formula; system; method; remark; result
AlMe2(OiPr) adsorbed on Si(100)-(2×1), with one F on each dimer atom; molecular adsorbate, areal density 0.85 nm⁻²; r2SCAN+rVV10; "not checked against measurements; counts from the monomer, though the vapour can be largely dimers; at best metastable, as a reacted form is lower in r2SCAN+rVV10"; energy of adsorption, negative when adsorption is favorable -1.29 eV
CH3OH adsorbed on Ru(0001) precovered with 1.9 (Cp) per nm²; 1.59 nm² cell; rev-vdW-DF2; this method missed its lab check on clean surfaces; Ead (negative = bound) -0.60 eV
acetone adsorbed on amorphous SiO2 with 4.1 F per nm²; molecular adsorbate, areal density 0.69 nm⁻²; r2SCAN+rVV10; "not checked against measurements; one small patch, and a learned potential made the glass; the surface is metastable, as it has a lower form; at best metastable, as a reacted form is lower in r2SCAN+rVV10"; energy of adsorption, negative when adsorption is favorable -0.67 eV
CH₃C(CH₂)CH₃/Al₃Ti(110) (Al-terminated); -; r2SCAN+rVV10//rev-vdW-DF2; the same calculation in rev-vdW-DF2 missed its lab check; "Ead (negative = bound) -0.56 eV; formation energy (reference species: CH₄(g), H₂(g)) 3.14 eV"